Computed values

- CsSi3As3 (space group Pbam): r2SCAN volume 28.0 Å³/atom
- beta′-MoO3, temperature: 300: Boltzmann equation in PET-MAD, on a structure that the potential relaxed and DFT didn't mean lattice thermal conductivity at 300 K by the Boltzmann equation in a learned potential 4.86 W/(m K), lattice thermal conductivity in its best direction at 300 K by the Boltzmann equation in a learned potential 5.42 W/(m K), lattice thermal conductivity in its worst direction at 300 K by the Boltzmann equation in a learned potential 4.33 W/(m K), ratio of the best direction's lattice thermal conductivity to the worst's at 300 K by the Boltzmann equation in a learned potential 1.25, mean lattice thermal conductivity with one isotope of each element at 300 K by the Boltzmann equation in a learned potential 4.89 W/(m K), mean width of the phonons, as a share of their frequency, at 300 K by the Boltzmann equation in a learned potential 1.84 %